Simulation summary

With r²SCAN+rVV10, we obtain for Y6Bi2SbSe3 in C2/m a second-order elastic constant C11 of 166 GPa, a second-order elastic constant C12 of 24.2 GPa, a second-order elastic constant C13 of 27.1 GPa, a second-order elastic constant C22 of 125 GPa, a second-order elastic constant C23 of 65.8 GPa and a second-order elastic constant C33 of 124 GPa.
Calculations on intermetallic Y₂NiAg in P2₁/m with r2SCAN meta-GGA yield a plasma energy ħω_p of 3.64 eV, a Fermi velocity v_F (rms) of 4.28 ×10⁵ m/s, a product of resistivity and mean free path of 16.9 ×10⁻¹⁶ Ω m², a lowest Drude plasma frequency of 2.87 eV, a ħω_p (max) of 4.18 eV and a best-axis ρλ of 13.1 ×10⁻¹⁶ Ω m².